Simulation summary

At the GGA-PBEsol level, Se2 Sr1 in Pnma, #62 (remark: doubtful: the k-mesh, or the interpolation on it, may be too coarse) shows a density of states within about 0.4 eV of the Fermi level of 0.049 states/eV per atom.
At the PBEsol+DMFT level, Fe2 O9 Sr3 Ti1 in P4/mmm, #123 shows a largest lasting moment of a d shell in the paramagnet of 3.742 μB and a largest instantaneous moment of a d shell of 3.904 μB.